Crystal & Symmetry & Functional & Distance to the next valence band [eV] \\
\hline
Ba5Al2Se8 & Cmce & r²SCAN+rVV10 & 0.00 \\
ordered Mg0.75Zn0.25Br2 & R-3m & r²SCAN+rVV10 & 0.00 \\
GeAtBr & P3m1 & r²SCAN+rVV10 & 0.46 \\
C9H6FeO8 & P-1 & r²SCAN+rVV10 & 0.04 \\
La2PdO4 & Cmce & r2SCAN & 0.00 \\
FrRb3I4 & Cmmm & r²SCAN+rVV10 & 0.00 \\
BaAs2S4 & Cc & r²SCAN+rVV10 & 0.09 \\
KNaPtP2 & Cmcm & r2SCAN & 0.98 \\